When single Nb atom on freestanding 1T-PtSe$_{2}$ monolayer with two Se vacancies at nearest sites on opposite faces (at the transition state for passing through) is calculated with r2SCAN+rVV10, the sheet distortion energy (E$_{dist}$) is 1.93 eV.

When MoSi$_{2}$ (space group I4/mmm) (0.2 at.% excess Si) is calculated with RPBE + transition-state theory with r2SCAN vibrations (remark: the same calculation in r2SCAN missed its lab check on diffusion in compounds; a lower path may exist; may not be converged with the cell's size), the Arrhenius activation energy of the basal-plane mass-transport diffusion coefficient of complete formula units (not a tracer coefficient) at 300 °C is 4.10 eV, the log10 of the mass-transport (not tracer) diffusion coefficient of whole formula units in cm²/s at 100 °C in the basal plane is -58.7, the log10 of the mass-transport (not tracer) diffusion coefficient of whole formula units in cm²/s at 300 °C in the basal plane is -39.4 and the log10 of the mass-transport (not tracer) diffusion coefficient of whole formula units in cm²/s at 400 °C in the basal plane is -34.0.

When the recoil ejection of Br from the surface of pristine Ru(0001) after an uptake of 1.3 Br atoms nm⁻² (kick along the outward normal to the Br atom, which has 3 Br-Ru bonds to the surface and is outermost, 0.76 nm² cell at 0 K, one trajectory after a recoil of 3.94 eV) is calculated with r2SCAN molecular dynamics, the mag. moment on the Br (atomic spheres, 17.17 fs) is 0.00 Bohr magnetons, the mag. moment on the Br (atomic spheres, 37.62 fs) is 0.00 Bohr magnetons, the mag. moment on the Br (atomic spheres, 62.57 fs) is 0.00 Bohr magnetons, the mag. moment on the Br (atomic spheres, 88.28 fs) is 0.00 Bohr magnetons and the mag. moment on the Br (atomic spheres, 124.07 fs) is 0.33 Bohr magnetons.

We ran GGA-PBEsol on La-substituted Pbca Hf$_{0.5}$Zr$_{0.5}$O$_{2}$ (antipolar orthorhombic), La/(all cations) = 12.5%, compensating O vacancy site fraction = 3.12% (clamped to the polar phase's (001) plane at -2% biaxial strain, in its own lowest orientation, one quasi-random Hf14Zr14La4O62 cell) (remark: not checked against measurements) and found that its calculated band-gap energy (counting any defect levels) is 3.76 eV.

When the reaction MoH2Cp2(g) + 1/3 NH3(g) → Mo(s) + 1/4 CH2CHCCH(g) + 3 CH3CCH(g) + 1/6 N2(g) is calculated with CCSD(T) with measured sublimation enthalpies, the change in enthalpy on reaction, ΔH, at 298 K is 3.86 eV.

We ran rev-vdW-DF2//r2SCAN+rVV10 on the reaction CaH2* → Ca vacancy + CaH2(g) at a top Ca atom (originally bonded to 7 F) on CaF$_{2}$ (111) (1.52 nm² cell) (remark: not checked against measurements) and found that its ΔE$_{des}$ of the etch product is 5.63 eV.

When an ordered monolayer of the aminosilane C10H12F5NSi (O-H* + R-SiMe2(NMe2) → O-SiMe2R* + HNMe2, R = pentafluorophenyl) on β-phase Si$_{3}$N$_{4}$(0001) (areal densities: OH 6.0 nm⁻², NH 6.0 nm⁻²) (2 molecules per nm², 1 per cell) is calculated with rev-vdW-DF2 (remark: not checked against measurements; the uncoated surface has a lower, rebuilt form), the SAM formation energy per molecule vs the unfunctionalized surface and gas-phase precursor (negative if exothermic) is -1.09 eV and the area-normalised energy of reaction between the uncoated substrate and the vapour (negative when exothermic) is -2.2 eV/nm².

We ran r2SCAN on HSE06 geometries on Pd on Al's site in α-Al2O3 (space group R-3c) (charge -2, spin 1/2, about C1 symmetry, nucleus: O with 3 Al at 1.78 to 1.88 Å and 1 Pd at 2.41 Å, 2.41 Å from the atom with the most spin) (remark: in a test radical the isotropic part was over 25% off the all-electron value) and found that its ¹⁷O isotropic hyperfine coupling constant is -12.9 MHz and its A$_{dip}$(¹⁷O) (A∥ = A$_{iso}$ + 2A_dip) is -4.02 MHz.

When the reaction Si-O + NH3 → Si-NH2 + H-O of one molecule with one Si-O bond in La$_{2}$Si$_{2}$O$_{7}$ in non-crystalline form (at one 1.71 Å bond picked as typical, with the attacked Si bonded to 4 O, and the leaving O to 2 Si and 1 La at angles of 88° and 127° to the bond, in the product) is calculated with r2SCAN+rVV10 (remark: a learned potential made the glass; other bonds change too), the Bader charge on the attacked Si atom is 3.16 e, the Bader charge on the leaving O atom is -1.51 e, the partial charge (Bader) on the molecule's N is -1.62 e and the net Bader charge on the transferring H is 0.65 e.

When the aqueous oxidation of the Si-As bond of SiH2(OH)-AsH2 (a cluster model of arsenic-doped silicon) by peracetic acid with HF (3 further explicit waters, etchant at 1 mol/L, its parts already together, multistep oxidation) is calculated with ωB97M-V/SMD//B3LYP-D4 (remark: this method missed its lab check), the Gibbs energy change ΔG for forming the prereaction complex from the separated reactants at 25 °C is 17.0 kJ mol⁻¹, the ΔG$_{TS1}$ referenced to the separate reactants (Si–O bond making and H transfer, T = 25 °C) is 69.1 kJ mol⁻¹, the relative Gibbs energy of the intermediate adduct (25 °C, separated reactants taken as zero) is 66.7 kJ mol⁻¹, the Gibbs free energy of TS2 relative to separated reactants (As–O formation, Si–As cleavage, O–O cleavage and 2 H transfers, 25 °C) is 87.8 kJ mol⁻¹ and the Gibbs free energy change from the separated reactants to the product complex at 25 °C is -385.8 kJ mol⁻¹.

We ran r2SCAN+rVV10 on non-polar orthorhombic (Pbcn) HfO2 with Sc on 12.5% of the cation sites and W on 6.25% of the cation sites (stress-free, one quasi-random Hf26Sc4W2O64 cell) and found that its average QTAIM atomic charge of Sc is 2.14 e, its average QTAIM atomic charge of Hf is 2.73 e, its average QTAIM atomic charge of W is 3.15 e and its average QTAIM atomic charge of O is -1.34 e.

When interstitial Br in HfN (space group Fm-3m) (Br takes a site of N and pushes that atom out, under 1 bar each of HBr and H2, if no compound forms) is calculated with r²SCAN (remark: not checked against measurements; the small cell strains the interstitial, raising its energy), the base-10 logarithm of the solid solubility of bromine at 100 °C in atoms per matrix atom is -148.5, the base-10 logarithm of the solid solubility of bromine at 400 °C in atoms per matrix atom is -84.6 and the base-10 logarithm of the solid solubility of bromine at 800 °C in atoms per matrix atom is -54.9.

We ran r2SCAN+rVV10 on the reaction O-H* + O-TiI3* → (O)2TiI2* + HI (later ligand exchange; following O-H* + TiI4 → O-TiI3* + HI; the grafted Ti is bonded to one O and one OH of the surface) on amorphous SiO$_{2}$ with 4.1×10¹⁴ OH/cm² (1.45 nm² cell) (remark: one patch of a glass that a learned potential made) and found that its d(H–I) at the TS (bond formed) is 2.11 Å, its TS bond length of the O–H bond that is cleaved is 1.05 Å, its TS bond length of the Ti–I bond that is cleaved is 3.46 Å and its lower limit of the transition-state imaginary frequency is 37 1/cm.

When a cluster of 4 Ti atoms on Si(111) with each top Si atom bonded to one CH$_{3}$ (lowest form found, unreacted with the surface) is calculated with r2SCAN+rVV10 (remark: this method missed its lab check; includes a change of depth between the clusters; a much lower form may have been missed; rests on an intact structure that is metastable against reacting with the surface; the flat form may be barely stable, or a saddle), the energy cost of dividing into two surface-bound clusters with 2 and 2 atoms is 1.28 eV.

We ran rev-vdW-DF2 on HCOOH* dissociation to CHOH* and O* on Rh(211) with 1.7 preadsorbed methylcyclopentadienyl groups per nm² (1.78 nm² cell) (remark: not checked against measurements; the layer has a lower arrangement that the search missed) and found that its ΔE$_{rxn}$ (species adsorbed separately) is -0.22 eV.

We ran r²SCAN on an O atom (bonded to 4 Zn at 1.93 to 2.04 Å) in amorphous Ga-Zn oxide (Ga:Zn = 1:5) (defect-free, quenched sample 5) (remark: such values missed their lab check; a learned potential made the glass) and found that its ¹⁷O quadrupolar coupling constant C_Q is 1.70 MHz and its quadrupolar asymmetry parameter η$_{Q}$ is 0.32.